Calculated properties

compound; symmetry; case; theory; remark; result
(11-20) TiV2NiSi2 surface; R-3m; thickness t = 5.5 Å; r2SCAN+rVV10; doubtful; net magnetic moment μ 0.54 μB per atom
CaF2-type NiSi2; -; -; OFR2; -; DOS within ~0.4 eV of E_F 0.287 states/eV per atom
CdZn3Se2Te2; Cm; (010) surface, 8.4 Å film; HSE06; -; computed band-gap energy 2.65 eV
HfTi2N2; Immm; -; PET-OMAD-S (machine-learned potential); -; ΔH_f -1.71 eV per atom
Y7Pd2Se2; Imm2; -; PBEsol; -; ΔH_f -1.00 eV per atom
(11-20) MgCN2 surface; P6_3/mmc; thickness t = 8.1 Å; vdW-DF-cx; -; computed smallest valence-to-conduction band gap at the same k-point 3.006 eV
NiAgCu2; R3m; -; LDA; doubtful; maximum local spin moment 0.000 Bohr magnetons
WCrB2; I4_1md; -; HISS; -; computed band-gap energy 0.00 eV